{"formula": "lanthanum-doped ZrO₂ in the polar Pca2_1 phase, La on 6.25% of cation sites with compensating V_O on 1.56% of O sites", "case": "film constrained in plane to the (111) net of the polar phase, biaxially strained by +2%, own lowest-energy orientation, alloy modeled by one Zr₃₀La₂O₆₃ SQS", "xc": "LDA", "remark": "not checked against measurements", "min(apc, bpc, cpc) [Å]": 5.082, "intermediate edge length of the pseudocubic cell [Å]": 5.108, "longest cell edge in the pseudocubic setting [Å]": 5.276}
{"formula": "low quartz (O₂Si)", "case": "B_Si–P_Si, spin state with total moment 1 μB for defect charge -1 and 0 μB for defect charge -2, metastable form of the defect at charge -2", "xc": "HSE06 + one-dimensional multiphonon theory", "remark": "one charge is never the lowest (negative U); the pair isn't bound at some charges; the repulsion is overstated; such values missed their lab check badly, and real capture can be far faster", "direct NMP electron capture cross section, 300 K, charge state -1 [cm²]": 5.4e-20, "direct NMP electron capture cross section, 150 K, charge state -1 [cm²]": 1e-21, "direct NMP electron capture cross section, 450 K, charge state -1 [cm²]": 4e-19, "nonradiative electron capture coefficient at 300 K, direct multiphonon emission, for a center initially in charge state -1 [cm³/s]": 9.1e-13, "Ea of the electron capture cross section around 300 K, defect initially in charge state -1 [eV]": 0.14}
{"formula": "bare monoclinic HfO2(001)", "case": "surface Hf atom (bonded to 6 O, and to F of the adsorbate; 1.0 Å below the adsorbate-free surface's top heavy atom) beside reacted SiF4 (split into F3Si (on Hf and O) and F (on Hf)), coverage 0.95 per nm²", "xc": "HSE06 ΔSCF on r²SCAN+rVV10 geometries", "remark": "its lab check passed, but had no case like this; the surface is metastable, as it has a lower form; other products may be lower; less sure for a transition metal in a compound", "ΔBE(Hf 4f7/2) vs. the substrate peak [eV]": -0.01}
{"formula": "Si(111)–CH₃", "case": "one impact of a neutral 50 eV Ar atom, 0° incidence, line of flight 1.03 Å from a H atom sitting 2.3 Å above the top and 1.30 Å from another H atom sitting 2.3 Å above the top, T_slab = 0 K, depths below the topmost host atom (negative above)", "xc": "r²SCAN molecular dynamics", "remark": "one trajectory, not a mean", "total kinetic energy of the slab atoms after 27.5 fs [eV]": 8.96, "total kinetic energy of the slab atoms after 32.2 fs [eV]": 8.35, "total kinetic energy of the slab atoms after 54.1 fs [eV]": 6.70, "total kinetic energy of the slab atoms after 62.1 fs [eV]": 10.76, "total kinetic energy of the slab atoms after 88.6 fs [eV]": 26.32, "total kinetic energy of the slab atoms after 187.4 fs [eV]": 15.26}
{"formula": "BP", "sg": "F4̄3m, #216", "case": "Sb substituting for B at the (111) coherent twin boundary, rotation twin, q = 0", "xc": "r²SCAN (VASP)", "antimony Bader net charge at the nearest site to the fault plane [e]": 0.7, "minimum Sb–P separation for the site nearest the fault plane [Å]": 2.387, "off-site shift Δr(Sb) at the site closest to the fault [Å]": 0.07, "Bader charge of Sb far from the fault [e]": 0.7, "shortest nearest-neighbour distance d(Sb–P) at a site remote from the fault [Å]": 2.395, "Sb off-site displacement (far from the fault plane) [Å]": 0.01}
{"formula": "wurtzite GaN co-doped with Be (25% of cation sites) and Hf (25% of cation sites)", "case": "fully relaxed, one Ga₂₄Be₁₂Hf₁₂N₄₈ SQS, uniform switching through the layered hexagonal (P6_3/mmc) structure", "xc": "LDA", "remark": "not checked against measurements", "transition-state energy for polarization switching, relative to the initial polar state [meV per formula unit]": 211.7, "energy of the switched state relative to the initial state, with the dopant sites unchanged [meV per formula unit]": 14.5, "spontaneous polarization Ps (half the switched charge along c) [μC cm⁻²]": 110.0}
{"formula": "SiO2 on Si0.75Ge0.25(001) strained to Si", "case": "Si dangling bond (backed by two Si and one Ge, a model of the Pb1 centre) with added O near the interface, 1.0 Å into the Si0.75Ge0.25 from interface 1", "xc": "r2SCAN", "remark": "one site in one model; one charge is only metastable; a lower structure may be missing; the passivant also bonds to other atoms; its rebonding leaves an atom further out short of a bond; its depth differs with its charge; the same calculation in HSE06 missed its lab check", "defect transition level (+1/0) above EV of Si₀.₇₅Ge₀.₂₅ [eV]": -0.22}
{"formula": "a Si vacancy near the interface of HfO2 on Si(001)", "case": "1.7 Å into the Si from interface 1, the upper (001) face of Si against HfO2, at a site bonded to 4 Si", "xc": "r2SCAN", "remark": "one site in one model; one charge is only metastable; the defect moves or rebonds away from this site; includes a wider rearrangement of the stack; the carrier is trapped on other atoms nearby; not converged with the cell's size; the same calculation in HSE06 missed its lab check", "defect level (0/-2) above EV of silicon [eV]": 1.21}
{"formula": "CHC(O)CHC(O)O* → CC(O)CHC(O)O* + H* on Pt(111)", "xc": "optB88-vdW//rev-vdW-DF2", "remark": "the same calculation in rev-vdW-DF2 missed its lab check", "activation energy (Ea) relative to the adsorbed reactant state [eV]": 1.01}
{"formula": "zinc-blende InP", "sg": "F-43m", "case": "P on In's site next to S on P's site, in its lowest form at each charge", "xc": "HSE06", "formation energy relative to the unstrained crystal at -1.5% hydrostatic volume strain, charge +1, Fermi energy at the valence band edge [meV]": -41, "formation energy relative to the unstrained crystal at +1.5% hydrostatic volume strain, charge +1, Fermi energy at the valence band edge [meV]": 36, "E_f(ε) − E_f(0) for charge state q = +1 with EF at the VBM, biaxial strain ε = -2% in the (001) plane, most favorable orientation [meV]": 1, "E_f(ε) − E_f(0) for charge state q = +1 with EF at the VBM, biaxial strain ε = +2% in the (001) plane, most favorable orientation [meV]": 154, "change in defect formation energy at -1% strain under uniaxial stress along [110] for charge state +1, most favorable orientation, Fermi level at the VBM [meV]": -21, "change in defect formation energy at +1% strain under uniaxial stress along [110] for charge state +1, most favorable orientation, Fermi level at the VBM [meV]": -19}
{"formula": "a free-standing (101) film of 8 cation layers cut from polar orthorhombic (Pca21) ZrO2", "case": "polar axis c, with 3 × (O replaced by NH) on each face per 37 Å² cell", "xc": "r²SCAN+rVV10", "remark": "not checked against measurements; it may have no barrier to the lower form; only metastable", "cation layer 7–8 spacing (numbering from the +P face) [Å]": 1.617}
{"formula": "diamond(100)-(2×1), with one H on each dimer atom, after replacing 1.0 H per nm² by Cl", "case": "reaction H(surface) + 1/2 Cl2(g) → Cl(surface) + 1/2 H2(g), 1.01 nm² cell", "xc": "HSE06//r²SCAN+rVV10", "remark": "r2SCAN+rVV10 missed its lab check on metals", "mean energy change of the reaction on going from zero to this coverage [eV]": -0.13}
{"formula": "hydroxylated rutile SnO2(110), with 4.7 terminal OH and 4.7 bridging OH per nm²", "case": "surface Sn atom (bonded to 5 O, and to S of the adsorbate; 1.9 Å below the adsorbate-free surface's top heavy atom) beside the adsorbed product of the step OH* + H2S → SH* + H2O, coverage 0.78 per nm²", "xc": "r²SCAN+rVV10", "remark": "the product may have lower forms", "distance from Sn to its nearest bonded O neighbour [Å]": 2.08, "longest Sn–O bond length [Å]": 2.10, "r(Sn_surf–S_ads) [Å]": 2.47}
{"formula": "zinc-blende GeSi", "case": "Fe_Si defect, an ordered alloy, charge -1, spin 5/2, about Td symmetry, nucleus: Ge with 4 Si at 2.39 to 2.40 Å, 6.06 Å from the atom with the most spin, mean of 12 alike", "xc": "DD-PBE0 on HSE06 geometries", "remark": "the ground state is unsure; the isotropic part lacks core polarization", "a_iso(⁷³Ge) [MHz]": -1.35, "uniaxial part (A∥ − A_iso)/2 of the Ge-73 hyperfine tensor [MHz]": -0.23}
{"formula": "wurtzite AlN", "sg": "P63mc", "case": "Sc on Al's site next to a vacancy of N, charge -1, spin 1, about Cs symmetry, nucleus: Sc with 3 N at 2.11 to 2.16 Å, part of the defect and with the most spin", "xc": "DD-PBE0 on HSE06 geometries", "remark": "transition-metal guests' couplings missed their lab check; the orbital term is left out, and may be large", "scandium-45 isotropic hyperfine constant [MHz]": 10.1, "anisotropic hyperfine constant b of ⁴⁵Sc (A∥ = a + 2b) [MHz]": 5.54}
{"formula": "the reaction 4 W(s) + Zn(C2H5)2(g) → 4 WC(s) + Zn(s) + 5 H2(g)", "xc": "optB88-vdW//rev-vdW-DF2", "remark": "this method missed its lab check, putting depositions too far uphill", "ΔE_elec of reaction [eV]": -1.36, "free energy of reaction, ΔGr, at 200 °C and a partial pressure of 1 bar for each gas [eV]": -4.20, "free energy of reaction, ΔGr, at 300 °C and a partial pressure of 1 bar for each gas [eV]": -4.58, "free energy of reaction, ΔGr, at 400 °C and a partial pressure of 1 bar for each gas [eV]": -4.96}
{"formula": "reaction Co(tmeda)(C2H5)Cl* → Co(tmeda)(C2H4)Cl* + H* on Co(0001)", "case": "tmeda: tetramethylethylenediamine", "xc": "harmonic transition-state theory on r²SCAN+rVV10//rev-vdW-DF2", "remark": "the same calculation in rev-vdW-DF2 missed its lab check on barriers; the barrier may be far too high, as the path may not begin at the reactant's lowest pose; further bonds break past the saddle", "log10(kf/s⁻¹) at 200 °C": -6.7, "log10(kf/s⁻¹) at 300 °C": -3.4, "log10(kf/s⁻¹) at 400 °C": -1.2}
{"formula": "zincite (OZn)", "case": "Rh_Zn defect, charge state 0, 3 unpaired spins, isotropic average", "xc": "r²SCAN + T-matrix and Boltzmann transport", "remark": "this method missed its lab check; leaves out scattering by the defect's spin or reorientation", "κph (T = 300 K, n_def = 1 × 10¹⁷ cm⁻³) [W/m·K]": 48.0, "κ_lat(300 K) at a defect concentration of 1×10¹⁸ cm⁻³ [W/m·K]": 47.4, "phononic thermal conductivity at 300 K with 1 × 10¹⁹ defects per cubic centimetre [W/m·K]": 43.3, "lattice thermal conductivity κL (300 K, 1e20 defects/cm³) [W/m·K]": 31.1, "lattice thermal conductivity (LTC) with 1 × 10^21 defects/cm^3 at T = 300 K [W/m·K]": 14.6}
{"formula": "missing O atom near the interface of a Si₂N₂O film on Si(001)", "case": "z = 0.3 Å into a-Si₂N₂O (z = 0 at interface 1), bonding neighbors: 2 Si", "xc": "HSE06", "remark": "one site in one model; a metastable level; the carrier is trapped on other atoms nearby; not converged with the cell's size; this method missed its lab check; includes rebonding", "mass-weighted structural difference between the equilibrium geometries in charge states +2 and +1 [amu^½ Å]": 4.6}
{"formula": "the reaction Ru(EtCp)2* → Ru(EtCp)* + (EtCp)* on Ru(10-15) precovered with 5.9 O per nm²", "case": "1.69 nm² cell", "xc": "optB88-vdW//rev-vdW-DF2", "remark": "the same calculation in rev-vdW-DF2 missed its lab check on clean surfaces' barriers; the layer rearranges into a higher form than its reference, and a lower one may exist; an adsorbate's ring lies on the surface, and has nearly left its metal; an adsorbed state may be short-lived; the search may have missed a lower arrangement of the layer", "activation energy (Ea) relative to the adsorbed reactant state [eV]": 0.42}
{"formula": "amorphous indium gallium zinc oxide with an atomic ratio of In:Ga:Zn = 1:1:2", "case": "O atom (bonded to 1 In, 1 Ga and 1 Zn; 2.67 Å from the defect) at an O vacancy with one H 2.2 Å away (charge -1; as H on metal; the missing O was bonded to 2 Ga and 1 Zn; the metals nearest to the vacant site are Ga at 1.6 Å, Zn at 1.7 Å, Ga at 2.7 Å, Zn at 3.1 Å and Zn at 3.2 Å)", "xc": "HSE06 on r²SCAN geometries", "remark": "such values missed their lab check; a learned potential made the glass; metals trap two of the electrons, and in HSE06 such forms are almost never as stable as charge +1; includes a lasting rearrangement of the glass", "¹⁷O C_Q [MHz]": 4.39}
{"formula": "amorphous Ga-Zn oxide (Ga:Zn = 2:1)", "case": "O atom (bonded to 2 Ga and 1 Zn; 2.20 Å from the defect) at an O vacancy with one H 4.1 Å away (charge -1; as H on metal; the missing O was bonded to 2 Ga and 1 Zn; the metals nearest to the vacant site are Zn at 1.3 Å, Ga at 1.4 Å, Ga at 2.5 Å, Ga at 3.3 Å and Ga at 3.7 Å)", "xc": "r2SCAN", "remark": "such values missed their lab check; a learned potential made the glass; metals trap two of the electrons; includes a lasting rearrangement of the glass", "¹⁷O C_Q [MHz]": 4.62, "EFG asymmetry parameter η": 0.15}
{"formula": "amorphous Ga-Zn oxide (Ga:Zn = 1:2)", "case": "Zn atom (bonded to 5 O; 3.76 Å from the defect) at an O vacancy holding one H (charge -1; as H on metal; the missing O was bonded to 1 Ga and 3 Zn; nearest metals Zn at 1.8 Å, Zn at 1.9 Å, Ga at 2.3 Å, Zn at 2.4 Å and Zn at 3.3 Å)", "xc": "LAK on r²SCAN geometries", "remark": "such values missed their lab check; a learned potential made the glass; metals trap two of the electrons, and in HSE06 such forms are almost never as stable as charge +1; includes a lasting rearrangement of the glass", "⁶⁷Zn quadrupole coupling C_Q (eQV_zz/h) [MHz]": -12.3}
{"formula": "thermal ALD of Cu on Cu(111) from [Cu(iPrNC(CH3)NiPr)]2 and NH₃, in that order", "case": "doses: 10 Pa for 2 s then 100 Pa for 10 s, with 5 s purges, iPr-amd: N,N'-diisopropylacetamidinate", "xc": "a mean-field microkinetic model on optB88-vdW//rev-vdW-DF2 (worse than guessing on published processes)", "remark": "this model missed its lab check; the precursor already loosens a ligand as it lands; the model has no sink for the precursor's carbon, so any that stays limits growth; unlimited, CVD-like growth from an endless supply of gas", "net GPC (Cu, 100 °C) [atoms/nm²]": 13, "net GPC (Cu, 200 °C) [atoms/nm²]": 440, "net GPC (Cu, 300 °C) [atoms/nm²]": 8400}